Formula; System; Method; Remark; Result
F/Si(100)-(2×1) with F-Si-Si-F dimers; etch step (*Si)2(*SiF)Si• + HCl(g) → (*Si)2(*SiF)SiCl + H(g) (the dangling bond taking Cl from HCl), 1.18 nm² slab model; rev-vdW-DF2//r²SCAN+rVV10; not checked against measurements; "initial-state adsorption energy Ead (negative for binding) -0.29 eV; E(separated products) − E(separated reactants) 0.51 eV; relative energy of the adsorbed product state (separated reactants = 0) 0.47 eV; desorption energy of the gas-phase product 0.04 eV"
α-cristobalite SiO2(101) with 4.9 single silanols per nm²; etch step (*O)3Si(CH3) + HCl(g) → (*O)2SiCl(CH3) + *OH (HCl breaking the Si-O back bond), 1.63 nm² cell; HSE06-D3(BJ)//r²SCAN+rVV10 with a ωB97M-V cluster correction; not checked against measurements; "initial-state adsorption energy Ead (negative for binding) -0.45 eV; reaction energy from separated reactants to product 0.19 eV"